DFT results

[r²SCAN] Gd2NTlYb [P4/mmm]: G = 61.5 GPa, elastic modulus = 148 GPa
[r²SCAN] alpha-CNb2 [Pnma]: G = 126.8 GPa, elastic modulus = 323 GPa
[r²SCAN] Cr2HN [P63/mmc]: G = 211 GPa, elastic modulus = 483 GPa
[r2SCAN+rVV10] HgMnF6 [R-3]: G = 15 GPa, elastic modulus = 39 GPa
[GGA-PBE] monoclinic Cl6Na3Y: G = 8.7 GPa, elastic modulus = 22 GPa
[r²SCAN] B2MgNi2Ru [P6222], spin polarisation off: G = 66.7 GPa, elastic modulus = 181 GPa
[r2SCAN+U] FeO4V2 [Fddd]: G = 60 GPa, elastic modulus = 163 GPa
[r2SCAN+rVV10] CuHgI3 [C2221]: G = 8 GPa, elastic modulus = 22 GPa
[r²SCAN] BeO3Si [Cc], spin polarisation off: G = 47 GPa, elastic modulus = 121 GPa
[r²SCAN] In2La [Imma]: G = 33 GPa, elastic modulus = 82 GPa
[GGA-PBE] Os3ReTb2 [P63/mmc]: G = 43.1 GPa, elastic modulus = 121 GPa
[r²SCAN] NiAs-type CuSn [P63/mmc]: G = 42 GPa, elastic modulus = 109 GPa
[r²SCAN] β-Ni2P2Th: G = 73 GPa, elastic modulus = 191 GPa
[r²SCAN] GdMg7 [Fm-3m]: G = 14 GPa, elastic modulus = 37 GPa
[r2SCAN+rVV10] C4O3PRb [P1]: G = 38 GPa, elastic modulus = 96 GPa
[r²SCAN] Ba5Nb2O11 [C2]: G = 48 GPa, elastic modulus = 119 GPa
[r2SCAN+rVV10] AsCsPb [P63mc]: G = 14 GPa, elastic modulus = 34 GPa
[GGA-PBE] B2DyRu [Pnma]: G = 109 GPa, elastic modulus = 274 GPa
[r²SCAN] O7V3 [P63/m]: G = 16 GPa, elastic modulus = 42 GPa
[r²SCAN] Os2Sc7Te2 [Imm2], spin polarisation off: G = 36 GPa, elastic modulus = 94.5 GPa
[r²SCAN] CuGe3Li2Y3 [R3m]: G = 53.2 GPa, elastic modulus = 129 GPa
[r²SCAN] CsAgZrSe3 [Cmcm]: G = 21 GPa, elastic modulus = 52 GPa
[r²SCAN] marcasite-type OsP2: G = 172 GPa, elastic modulus = 410 GPa
[r²SCAN] AlNi3Si2Ti3 [P-62m]: G = 94.4 GPa, elastic modulus = 239 GPa